DFT results

[RPBE//rev-vdW-DF2] CH₃CHOH/Rh(111) (methylcyclopentadienyl precoverage 1.9 nm⁻²), 1.57 nm² of surface per periodic cell (remark: the same calculation in rev-vdW-DF2 missed its lab check on clean surfaces; the clean surface's cell may differ in width): change in E_ads with respect to the pristine surface (positive = less strongly bound) = 0.29 eV